polar dissociation of an isolated TaO₂Br molecule to TaOBr⁺ and O⁻ by electron impact; PBE0-D3(BJ)//ωB97X-D3(BJ) (remark: not checked against measurements); thermodynamic threshold energy at 0 K: 13.27 eV
uncovered (110) face of molybdenum, C atom (in C10H9ClHf; bonded to H, 2 C and Hf, and to Mo of the surface; one of 2 alike) of reacted HfCp2Cl2 (split into C10H9ClHf (on Mo), H (on Mo) and Cl (on Mo)), adsorbed at an areal density of 0.89/nm²; RPBE ΔSCF on r2SCAN+rVV10 geometries (remark: not checked against measurements; other products may be lower); core-level C 1s binding-energy shift (relative to C bonded to H, 2 C and Hf in gaseous HfCp2Cl2, after adding the adsorbate-free surface's work function): -1.61 eV
gas-phase reaction [SrF2]2 → 2 SrF2; ωB97M-V//PBE0-D3(BJ) (remark: not checked against measurements); ΔH_298K of dissociation: 276.7 kJ/mol; Gibbs energy change on reaction at 298 K and 1 bar: 223 kJ/mol; Gibbs energy change on reaction at 500 K and 1 bar: 187 kJ/mol; Gibbs energy change on reaction at 700 K and 1 bar: 152 kJ/mol
SiMe4 adsorbed on Ge(100)-(2×1), with one Cl on each dimer atom, undissociated, 0.78 molecules/nm²; r2SCAN+rVV10; shortest nonbonded H···Cl distance between adsorbate H and surface Cl: 2.92 angstrom
aqueous-phase H₂O₂ oxidation of the Si(OH)₃-SiH₃ cluster model of Si at its Si-Si bond, 1 further explicit water, etchant at 1 mol/L, multistep oxidation; r2SCAN-D4/SMD//B3LYP-D4 (remark: this method missed its lab check; the change with temperature is unreliable); common logarithm of the transition-state theory (TST) rate per bond per second in 1 molar etchant at 80 °C: -2.3
polar orthorhombic (Pca21) HfO2, (111) film at -1% biaxial strain, uniform polarization reversal through the tetragonal structure; r2SCAN+rVV10 (remark: not checked against measurements); transition-state energy for polarization switching, relative to the initial polar state: 83.7 meV per formula unit; P_s along c (ΔP/2): 56.0 μC cm⁻²; spontaneous polarization along the film normal: 33.0 μC cm⁻²
amorphous SiO2 with 4.1 OH per nm², F atom (bonded to Si of the surface; accepting an H bond from O) of reacted XeF2 (split into FXe (on O) and F (on Si)), coverage 0.69 per nm²; PBEsol ΔSCF on r2SCAN+rVV10 geometries (remark: not checked against measurements; one small patch, and a learned potential made the glass; the surface is metastable, as it has a lower form; other products may be lower); F 1s core-level shift with respect to Xe-bound F in gaseous XeF₂: 1.52 eV
the product complex of the gas-phase ligand exchange Rh(C2H4)2Cp + AlH3 → RhH(C2H4)2 + AlH2Cp, singlet; ωB97X-D3(BJ); Al–C separation for the bond created by the reaction: 2.08 angstrom; Al-C Mayer bond order (bond formed by the reaction): 1.35
elementary step *Al(N(CH₃)₂)(CH₃) → *Al(N(CH₃)₂) + *CH₃ on Al₃Ta(110) (Al termination); optB88-vdW//rev-vdW-DF2 (remark: the same calculation in rev-vdW-DF2 missed its lab check); forward activation barrier from the adsorbed reactant: 1.09 eV
V_O + 2H defect complex in low-density amorphous InGaZnO₄ (4.75 g cm⁻³), mean value over the sites; HSE06 + transition-state theory with r2SCAN prefactors (remark: a learned potential made the glass; not checked against measurements); common logarithm of the jump frequency in s⁻¹ for the lowest-barrier H migration step among metal cations, charge state 0, at 100 °C: 4.3; common logarithm of the jump frequency in s⁻¹ for the lowest-barrier H migration step among metal cations, charge state 0, at 250 °C: 6.8; common logarithm of the jump frequency in s⁻¹ for the lowest-barrier H migration step among metal cations, charge state 0, at 400 °C: 8.1
hafnon (hafnium(IV) silicate), substitutional As on the Si site (As_Si), each chemical potential set to the energy per atom of the pure element; rev-vdW-DF2 with HSE06 band edges (remark: not checked against measurements); formation energy for E_F in the middle of the band gap: 6.24 eV; ground-state defect charge for E_F − E_V = E_g/2: 1 e
unpassivated Rh(111) surface, reaction F* + BF2* → BF3 (ligand's removal by a reducing agent's fragment; following BF3 → BF2* + F*; the grafted B is bonded to two Rh of the surface), 0.99 nm² surface cell; transition-state theory on r2SCAN+rVV10 (remark: not checked against measurements; r2SCAN+rVV10's magnetism here may be an artefact); log10 k (k in s⁻¹) at 100 °C: 10.4; log10 k (k in s⁻¹) at 200 °C: 10.9; log10 k (k in s⁻¹) at 300 °C: 11.1; log10 k (k in s⁻¹) at 400 °C: 11.3
bond scission of adsorbed SiCl₂CH₃ that gives CH₃* and SiCl₂* on Si-terminated MoSi₂(112) with the tetragonal crystal structure; RPBE//rev-vdW-DF2 (remark: not checked against measurements); reaction energy relative to isolated adsorbed species, without coadsorbate interactions: 0.06 eV
aqueous conversion of [In(CHN4)(H2O)5]²⁺ (octahedral, singlet, ligand bound by 1 ring N) to [In(CH2N4)(OH)(H2O)4]²⁺ (octahedral, singlet, ligand bound by 1 ring N, protonated at ring N), balanced by liquid water; ligand, in any protonation state: tetrazolate; r2SCAN-D4/SMD//B3LYP-D4 with no outer waters (remark: not checked against measurements); standard free energy change ΔG° at 25 °C: 5.8 kJ/mol
aqueous cleavage of the Si-H bond of Si(OSiH3)(SiH3)(OH)-H (a cluster model of silicon with oxygen) by HF2⁻, 3 added explicit waters, c(etchant) = 1 mol/L, along the associative path; r2SCAN-D4/SMD//B3LYP-D4 (remark: this method missed its lab check); ΔG(separated reactants → reactant complex) at 25 °C: 12.9 kJ/mol; ΔG‡(TS1) vs. separated reactants (Si–F formation, 25 °C): 38.7 kJ/mol; G(adduct intermediate) − G(separated reactants) at 25 °C: 22.2 kJ/mol; ΔG(separated reactants → TS2) for Si–H bond cleavage with transfer of H at 25 °C: 28.1 kJ/mol; product-complex free energy at 25 °C, referenced to the free reactants: -89.0 kJ/mol
SiMe3(OH) adsorbed on bare Si(100), with buckled dimers (p(2×2)), coverage 0.85 per nm², reacted: split into SiC3H9 (on Si) and OH (on Si), 1 Si-O bond opened; HSE06-D3//r2SCAN+rVV10 (remark: the same calculation in r2SCAN+rVV10 missed its lab check; other products may be lower); reactive adsorption energy from the gas (negative if exothermic): -2.40 eV